Relaxed structures from a DFT study of interstitial Cu at the Sb core of the 30° Shockley partial in AlSb (F-43m)

They can include metastable forms and reference structures, such as a clean host or a free molecule. Learned potentials proposed many of the starting structures, and made any amorphous part.

The defect in the dipole's cell (Al288CuSb288, charge -2, net moment 1 μB), relaxed in r2SCAN:
577
Lattice="23.3494 -21.4254 1.0394 22.1577 21.4254 -0.9375 0 0 17.4789" pbc="T T T"
Sb 13.614 10.244 -0.402
Al 16.155 11.127 -0.264
Al 31.304 11.166 -0.326
Sb 18.73 6.678 -0.216
Sb 26.316 6.675 -0.178
Al 21.258 7.562 -0.178
Al 28.831 7.567 -0.236
Sb 21.235 10.238 -0.189
Sb 28.8 10.24 -0.238
Al 23.761 11.129 -0.182
Sb 16.183 13.809 -0.233
Al 18.722 14.695 -0.152
Al 26.291 14.705 -0.172
Al 26.388 4.002 -0.121
Sb 23.768 13.805 -0.14
Sb 18.786 17.37 -0.057
Sb 26.331 17.379 -0.083
Al 16.466 0.439 0.016
Al 21.325 18.278 -0.025
Sb 13.978 -0.476 0.077
Al 14.108 -3.146 0.272
Al 29.27 -3.12 0.25
Sb 31.913 -7.566 0.42
Sb 34.464 -3.912 0.415
Al 11.662 -6.741 0.472
Al 34.445 -6.617 0.522
Sb 11.632 -4.085 0.481
Sb 9.141 -7.605 0.651
Al 6.692 -3.129 0.805
Al 37.024 -3.068 0.913
Sb 6.795 -0.446 1.004
Al 4.316 0.461 1.042
Sb 44.859 -0.466 1.191
Al 42.373 0.447 1.246
Sb 4.62 3.131 1.329
Sb 37.188 -0.408 1.371
Al 7.199 3.98 1.415
Sb 7.247 6.671 1.504
Al 37.578 4.078 1.62
Sb 37.623 6.738 1.659
Al 9.798 7.535 1.693
Sb 12.428 3.058 1.827
Sb 35.07 3.259 1.811
Al 32.589 7.63 1.806
Sb 32.571 10.289 1.833
Al 12.345 11.166 1.758
Al 14.954 3.987 1.947
Sb 14.91 6.672 1.864
Sb 30.097 6.684 1.94
Sb 17.432 10.242 1.934
Al 30.16 4.008 2.004
Sb 22.53 6.671 2.014
Al 17.444 7.561 1.956
Al 25.05 7.559 2.007
Sb 25.018 10.232 1.999
Al 19.965 11.128 1.993
Al 27.536 11.122 1.957
Sb 19.983 13.806 2.034
Sb 27.528 13.79 1.998
Sb 32.739 -0.454 2.117
Sb 20.079 3.112 2.058
Sb 27.655 3.109 2.068
Al 22.598 3.997 2.075
Al 22.513 14.7 2.055
Sb 22.567 17.376 2.149
Al 25.096 18.287 2.126
Sb 17.728 -0.452 2.229
Sb 25.306 -0.46 2.214
Al 20.231 0.44 2.209
Al 27.814 0.436 2.178
Al 12.737 0.415 2.265
Sb 20.394 -18.299 2.401
Al 22.917 -17.394 2.368
Sb 22.993 -14.717 2.446
Al 22.993 -6.69 2.445
Sb 22.932 -4.017 2.368
Al 17.866 -3.123 2.38
Al 25.452 -3.131 2.376
Sb 10.356 -0.658 2.386
Al 17.975 -13.805 2.506
Al 25.523 -13.826 2.46
Sb 17.981 -11.136 2.53
Sb 25.549 -11.148 2.485
Al 28.084 -10.267 2.535
Al 20.497 -10.249 2.482
Sb 20.474 -7.577 2.459
Sb 28.075 -7.588 2.499
Al 15.419 -6.698 2.527
Sb 15.367 -4.028 2.462
Sb 30.565 -4.015 2.477
Al 33.09 -3.079 2.531
Al 30.608 -6.693 2.58
Al 35.051 0.72 2.619
Sb 33.168 -11.188 2.686
Al 12.935 -10.263 2.651
Sb 12.913 -7.6 2.659
Sb 35.716 -7.559 2.74
Al 10.407 -3.255 2.724
Al 7.882 -6.743 2.863
Al 38.265 -6.704 2.981
Sb 7.892 -4.091 2.952
Sb 38.322 -4.024 3.073
Al 40.885 -3.148 3.177
Sb 3.081 -0.455 3.23
Al 8.11 0.444 3.209
Al 0.589 0.452 3.3
Sb 41.135 -0.478 3.413
Al 38.643 0.395 3.512
Sb 8.484 3.09 3.616
Sb 38.8 3.096 3.754
Al 11.073 3.904 3.946
Sb 11.073 6.613 3.913
Al 36.366 7.626 3.856
Al 33.868 4.186 4.006
Sb 33.83 6.824 3.998
Al 13.607 7.546 4.024
Sb 13.613 10.245 3.969
Al 31.313 11.146 4.044
Al 28.834 7.572 4.131
Sb 28.801 10.241 4.132
Al 16.152 11.133 4.108
Sb 16.176 13.818 4.141
Sb 16.266 3.106 4.167
Sb 31.427 3.109 4.175
Al 18.791 3.999 4.225
Al 26.386 3.998 4.246
Sb 18.729 6.676 4.155
Sb 26.321 6.672 4.189
Al 21.257 7.56 4.193
Sb 21.235 10.236 4.179
Al 23.76 11.128 4.188
Sb 23.769 13.803 4.229
Al 18.717 14.698 4.222
Al 26.292 14.701 4.201
Al 31.521 0.413 4.326
Sb 23.876 3.107 4.27
Sb 18.776 17.375 4.325
Sb 26.335 17.376 4.288
Al 21.316 18.28 4.349
Sb 21.525 -0.454 4.396
Sb 29.024 -0.462 4.406
Al 16.467 0.438 4.412
Al 24.031 0.435 4.385
Sb 24.166 -18.293 4.544
Al 21.654 -3.125 4.539
Sb 13.981 -0.475 4.479
Al 19.143 -17.402 4.603
Al 26.71 -17.396 4.56
Sb 26.785 -14.716 4.645
Al 21.735 -13.826 4.639
Sb 24.263 -7.584 4.639
Al 19.205 -6.688 4.641
Sb 19.145 -4.017 4.566
Sb 26.734 -4.027 4.584
Al 29.258 -3.125 4.627
Sb 19.216 -14.722 4.674
Al 29.332 -13.841 4.718
Sb 29.363 -11.153 4.732
Sb 21.755 -11.149 4.664
Al 24.279 -10.259 4.665
Al 16.719 -10.248 4.722
Sb 16.694 -7.581 4.703
Al 26.792 -6.702 4.67
Al 14.106 -3.146 4.653
Sb 14.208 -11.142 4.813
Al 31.904 -10.262 4.848
Sb 31.917 -7.564 4.789
Sb 34.48 -3.911 4.78
Al 11.661 -6.743 4.878
Al 34.45 -6.618 4.889
Sb 11.634 -4.088 4.912
Sb 9.143 -7.62 5.026
Al 6.701 -3.147 5.176
Al 35.107 0.721 5.234
Al 37.062 -3.102 5.261
Sb 6.85 -0.468 5.371
Al 4.368 0.457 5.416
Sb 44.823 -0.462 5.571
Al 42.325 0.446 5.644
Sb 37.415 -0.475 5.721
Sb 4.626 3.131 5.7
Al 7.195 3.996 5.792
Sb 7.246 6.681 5.875
Al 37.603 4.082 5.953
Sb 37.63 6.742 6.015
Sb 35.113 3.237 6.134
Al 9.799 7.536 6.068
Al 12.344 11.168 6.129
Sb 12.413 3.047 6.193
Sb 14.905 6.663 6.235
Al 32.582 7.635 6.212
Sb 32.57 10.29 6.223
Al 14.945 3.975 6.318
Al 30.149 4.011 6.341
Sb 30.091 6.686 6.31
Al 17.44 7.556 6.325
Sb 17.43 10.237 6.301
Al 27.537 11.121 6.329
Sb 20.086 3.113 6.427
Sb 27.647 3.108 6.437
Al 22.603 3.998 6.445
Sb 22.533 6.672 6.383
Al 25.052 7.559 6.374
Sb 25.018 10.231 6.369
Al 19.964 11.123 6.362
Sb 19.984 13.8 6.401
Sb 27.528 13.788 6.372
Al 22.513 14.698 6.423
Sb 32.955 -0.393 6.472
Sb 22.569 17.373 6.514
Al 25.097 18.285 6.494
Sb 17.774 -0.457 6.588
Sb 25.277 -0.465 6.596
Al 12.655 0.397 6.635
Al 20.265 0.442 6.571
Al 27.773 0.435 6.574
Al 22.912 -17.395 6.74
Sb 22.928 -4.019 6.738
Al 17.88 -3.129 6.747
Al 25.446 -3.134 6.747
Sb 20.384 -18.299 6.775
Sb 22.99 -14.717 6.817
Al 25.522 -13.824 6.831
Sb 20.472 -7.577 6.828
Al 22.99 -6.691 6.815
Sb 15.385 -4.037 6.828
Sb 30.59 -3.992 6.842
Al 17.98 -13.803 6.871
Sb 17.981 -11.134 6.898
Sb 25.551 -11.144 6.854
Al 28.088 -10.262 6.907
Al 20.497 -10.249 6.851
Sb 28.085 -7.579 6.87
Al 15.43 -6.706 6.896
Al 30.619 -6.677 6.948
Al 33.12 -3.044 6.888
Al 12.945 -10.297 7.019
Sb 12.938 -7.647 7.022
Sb 33.169 -11.188 7.058
Sb 35.712 -7.558 7.112
Al 10.399 -3.244 7.146
Al 7.883 -6.744 7.235
Sb 7.886 -4.09 7.337
Al 38.259 -6.7 7.362
Sb 38.303 -4.018 7.469
Al 40.864 -3.136 7.556
Sb 10.432 -0.651 7.57
Sb 3.089 -0.456 7.577
Al 8.056 0.436 7.606
Al 0.605 0.455 7.646
Sb 41.044 -0.458 7.821
Al 38.543 0.475 7.964
Sb 8.469 3.085 7.985
Sb 38.781 3.15 8.136
Al 36.371 7.599 8.225
Al 11.066 3.889 8.32
Al 33.865 4.058 8.35
Sb 11.07 6.602 8.285
Sb 13.612 10.241 8.337
Sb 33.855 6.727 8.357
Al 13.603 7.542 8.394
Al 31.301 11.158 8.417
Sb 16.273 3.102 8.533
Sb 31.389 3.133 8.535
Sb 18.731 6.678 8.523
Al 28.83 7.563 8.504
Sb 28.798 10.233 8.503
Al 16.153 11.125 8.476
Sb 16.181 13.808 8.506
Al 31.602 0.471 8.615
Sb 23.878 3.107 8.642
Al 18.793 4.002 8.592
Al 26.389 4 8.619
Sb 26.316 6.673 8.561
Al 21.259 7.562 8.562
Sb 21.234 10.237 8.55
Al 23.76 11.128 8.558
Sb 23.765 13.803 8.601
Al 18.721 14.694 8.587
Al 26.287 14.703 8.571
Sb 29.095 -0.453 8.742
Sb 18.784 17.37 8.681
Sb 26.325 17.376 8.661
Al 21.322 18.278 8.712
Sb 14.049 -0.477 8.799
Sb 21.521 -0.456 8.777
Al 16.521 0.433 8.763
Al 24.02 0.434 8.768
Sb 24.169 -18.292 8.912
Al 26.713 -17.394 8.931
Sb 19.147 -4.021 8.939
Al 21.654 -3.127 8.911
Al 19.143 -17.394 8.978
Sb 19.213 -14.715 9.046
Sb 26.786 -14.715 9.014
Al 21.734 -13.823 9.009
Sb 21.756 -11.145 9.034
Al 24.281 -10.256 9.035
Sb 24.266 -7.579 9.007
Al 19.204 -6.693 9.013
Al 26.796 -6.696 9.038
Sb 26.742 -4.019 8.951
Al 14.115 -3.152 9.011
Al 29.269 -3.12 8.99
Al 29.333 -13.845 9.096
Sb 29.363 -11.157 9.105
Al 16.716 -10.259 9.093
Sb 16.694 -7.59 9.076
Sb 14.208 -11.166 9.19
Al 31.902 -10.263 9.218
Sb 31.913 -7.565 9.16
Al 11.688 -6.82 9.237
Sb 34.463 -3.911 9.155
Al 34.444 -6.617 9.262
Sb 11.68 -4.194 9.255
Sb 9.143 -7.616 9.398
Al 6.683 -3.125 9.551
Al 37.024 -3.067 9.651
Sb 6.759 -0.445 9.769
Al 4.294 0.463 9.803
Sb 44.857 -0.466 9.917
Al 42.371 0.448 9.978
Sb 37.189 -0.406 10.109
Sb 4.615 3.131 10.076
Al 7.198 3.973 10.175
Sb 7.246 6.665 10.252
Al 37.579 4.078 10.36
Sb 37.623 6.738 10.401
Al 9.797 7.531 10.438
Al 32.588 7.624 10.546
Al 12.344 11.165 10.497
Sb 12.432 3.042 10.562
Sb 35.07 3.259 10.551
Sb 14.909 6.667 10.602
Sb 32.573 10.281 10.574
Al 14.954 3.981 10.682
Al 30.159 4.005 10.744
Sb 30.096 6.68 10.68
Al 17.443 7.56 10.694
Al 25.052 7.561 10.746
Sb 17.43 10.24 10.673
Sb 25.019 10.233 10.739
Al 19.963 11.127 10.733
Al 27.538 11.125 10.697
Sb 27.532 13.793 10.738
Sb 20.084 3.114 10.796
Sb 27.654 3.107 10.808
Al 22.602 4 10.814
Sb 22.532 6.673 10.753
Sb 19.979 13.804 10.774
Al 22.509 14.698 10.794
Sb 10.344 -0.668 10.876
Sb 32.739 -0.454 10.858
Al 20.264 0.444 10.95
Al 27.813 0.435 10.919
Sb 22.558 17.373 10.888
Al 25.084 18.284 10.865
Sb 17.776 -0.458 10.967
Sb 25.305 -0.46 10.957
Al 12.744 0.388 10.962
Sb 20.392 -18.298 11.14
Al 22.915 -17.393 11.108
Sb 22.933 -4.017 11.109
Al 17.88 -3.129 11.119
Al 25.452 -3.131 11.116
Sb 22.991 -14.716 11.185
Al 17.975 -13.806 11.247
Al 25.522 -13.825 11.199
Sb 25.548 -11.147 11.224
Al 20.497 -10.249 11.222
Sb 20.475 -7.577 11.2
Sb 28.074 -7.588 11.24
Al 22.993 -6.69 11.185
Sb 15.385 -4.037 11.196
Sb 30.564 -4.014 11.217
Sb 17.98 -11.136 11.271
Al 28.083 -10.268 11.278
Al 15.431 -6.706 11.266
Al 30.607 -6.693 11.32
Al 33.09 -3.078 11.27
Sb 33.168 -11.191 11.427
Al 12.949 -10.307 11.397
Sb 12.945 -7.659 11.41
Al 10.42 -3.243 11.424
Al 35.051 0.72 11.359
Sb 35.715 -7.56 11.479
Al 7.885 -6.729 11.603
Al 38.264 -6.704 11.72
Sb 7.899 -4.074 11.696
Sb 38.321 -4.025 11.812
Al 40.885 -3.147 11.916
Sb 3.041 -0.457 11.968
Al 8.162 0.38 11.966
Al 0.561 0.456 12.037
Sb 41.137 -0.477 12.149
Al 38.644 0.395 12.25
Sb 8.499 3.049 12.357
Sb 38.799 3.096 12.495
Al 36.369 7.618 12.604
Al 11.08 3.888 12.686
Al 33.869 4.184 12.747
Sb 11.076 6.601 12.652
Sb 33.831 6.822 12.739
Sb 13.613 10.243 12.707
Al 13.607 7.544 12.761
Al 16.151 11.132 12.847
Al 31.313 11.147 12.782
Sb 16.272 3.108 12.902
Sb 31.427 3.109 12.916
Sb 18.732 6.678 12.893
Sb 26.321 6.673 12.929
Al 21.259 7.562 12.931
Al 28.835 7.572 12.87
Sb 21.235 10.237 12.919
Sb 28.801 10.241 12.871
Al 23.76 11.129 12.927
Sb 16.174 13.818 12.88
Al 26.289 14.703 12.937
Sb 23.876 3.107 13.01
Al 18.794 4.002 12.962
Al 26.386 3.999 12.986
Sb 23.767 13.803 12.968
Al 18.716 14.697 12.962
Sb 26.328 17.375 13.023
Sb 21.529 -0.453 13.149
Sb 29.023 -0.462 13.148
Al 16.496 0.439 13.124
Al 24.033 0.436 13.131
Al 31.521 0.412 13.067
Sb 18.772 17.374 13.064
Al 21.312 18.28 13.089
Sb 14.021 -0.474 13.177
Sb 24.16 -18.292 13.285
Al 19.142 -17.402 13.342
Al 26.705 -17.392 13.303
Sb 19.149 -4.017 13.311
Sb 26.733 -4.026 13.324
Al 21.657 -3.125 13.282
Sb 19.215 -14.722 13.415
Sb 26.783 -14.713 13.385
Al 21.734 -13.825 13.378
Sb 21.754 -11.148 13.405
Al 24.278 -10.259 13.405
Sb 16.697 -7.581 13.448
Sb 24.262 -7.583 13.379
Al 19.208 -6.688 13.385
Al 26.791 -6.701 13.41
Al 14.113 -3.146 13.375
Al 29.257 -3.124 13.367
Al 29.332 -13.846 13.465
Sb 29.363 -11.157 13.475
Al 16.721 -10.248 13.465
Sb 31.917 -7.565 13.529
Sb 34.48 -3.911 13.519
Sb 14.214 -11.152 13.571
Al 31.903 -10.264 13.588
Al 11.674 -6.766 13.592
Al 34.45 -6.618 13.629
Sb 11.652 -4.119 13.612
Sb 9.147 -7.618 13.76
Al 6.686 -3.127 13.913
Al 37.063 -3.103 14.001
Al 35.109 0.719 13.974
Sb 6.781 -0.448 14.127
Al 4.312 0.464 14.152
Sb 44.813 -0.462 14.314
Al 42.317 0.445 14.386
Sb 4.622 3.131 14.439
Sb 37.418 -0.476 14.461
Al 7.207 3.966 14.528
Sb 7.25 6.66 14.615
Al 37.604 4.08 14.697
Sb 37.631 6.74 14.764
Al 9.799 7.529 14.803
Sb 10.296 -0.618 14.903
Sb 12.435 3.045 14.936
Sb 35.113 3.235 14.875
Al 12.343 11.165 14.867
Sb 14.91 6.67 14.971
Sb 30.092 6.688 15.05
Al 32.583 7.638 14.951
Sb 17.432 10.24 15.04
Sb 32.571 10.293 14.96
Al 14.955 3.985 15.053
Al 30.149 4.012 15.081
Sb 22.533 6.673 15.123
Al 17.444 7.56 15.063
Al 25.053 7.561 15.114
Sb 25.021 10.235 15.107
Al 19.965 11.125 15.101
Al 27.54 11.127 15.066
Sb 19.984 13.801 15.14
Sb 27.533 13.797 15.107
Sb 32.957 -0.394 15.212
Sb 20.083 3.114 15.167
Sb 27.647 3.109 15.177
Al 22.602 3.999 15.185
Al 22.513 14.698 15.162
Al 25.094 18.284 15.23
Sb 17.753 -0.453 15.334
Sb 25.277 -0.463 15.341
Al 12.702 0.386 15.336
Al 20.251 0.443 15.317
Al 27.773 0.436 15.317
Sb 22.567 17.372 15.253
Sb 20.381 -18.3 15.515
Al 22.907 -17.394 15.481
Sb 22.927 -4.018 15.481
Al 17.875 -3.125 15.488
Al 25.446 -3.133 15.489
Sb 22.989 -14.716 15.557
Al 17.981 -13.802 15.613
Al 25.52 -13.823 15.57
Sb 17.982 -11.133 15.641
Sb 25.551 -11.143 15.593
Al 28.087 -10.261 15.646
Al 20.498 -10.248 15.594
Sb 20.472 -7.576 15.572
Sb 28.085 -7.579 15.609
Al 15.427 -6.698 15.636
Al 22.991 -6.691 15.557
Sb 15.378 -4.028 15.565
Sb 30.59 -3.992 15.582
Al 33.121 -3.044 15.628
Al 30.619 -6.677 15.687
Sb 33.168 -11.193 15.796
Al 12.942 -10.283 15.766
Sb 12.931 -7.629 15.766
Al 10.381 -3.145 15.786
Sb 35.711 -7.56 15.852
Al 7.888 -6.728 15.965
Al 38.258 -6.701 16.102
Sb 7.894 -4.07 16.062
Sb 38.303 -4.019 16.21
Al 40.864 -3.137 16.297
Sb 3.068 -0.458 16.323
Al 8.176 0.4 16.323
Al 0.59 0.456 16.393
Sb 41.045 -0.46 16.566
Al 38.544 0.473 16.706
Sb 8.494 3.063 16.726
Sb 38.782 3.147 16.878
Sb 11.076 6.606 17.022
Al 36.368 7.609 16.969
Al 11.075 3.895 17.052
Al 33.866 4.06 17.089
Sb 33.855 6.73 17.096
Al 13.608 7.546 17.131
Sb 16.267 3.109 17.273
Sb 31.39 3.135 17.274
Al 18.791 4.001 17.333
Cu 10.11 -0.837 17.387
Al 31.604 0.472 17.354
Sb 23.876 3.107 17.382
Sb 21.508 -0.455 17.522
Sb 29.098 -0.452 17.482
Al 24.012 0.435 17.51
Sb 24.167 -18.292 17.65
Al 19.143 -17.395 17.719
Al 26.711 -17.392 17.666
Al 21.735 -13.823 17.75
Sb 24.268 -7.58 17.747
Sb 19.139 -4.017 17.682
Sb 26.743 -4.019 17.69
Al 21.649 -3.126 17.653
Sb 19.214 -14.716 17.786
Sb 26.785 -14.713 17.753
Al 29.334 -13.846 17.826
Sb 29.363 -11.157 17.841
Sb 21.757 -11.146 17.774
Al 16.713 -10.253 17.834
Al 24.282 -10.256 17.775
Sb 16.688 -7.583 17.818
Al 19.2 -6.689 17.755
Al 26.796 -6.695 17.777
Sb 14.202 -11.152 17.937
Al 31.902 -10.264 17.955
